Computed values

compound; system; theory; mean Ag-O bond length [Å]; shortest intermolecular O-H contact [Å]; shortest intermolecular H-H contact [Å]; shortest intermolecular F-H contact [Å]; shortest intermolecular Ag-C contact [Å]
solid Ag(C10H22O5)(hfac) (C10H22O5 has SMILES COCCOCCOCCOCCOC); molecular crystal, space group P21/c, 4 formula units per primitive cell; rev-vdW-DF2; 2.494; 2.42; 2.17; 2.51; 3.76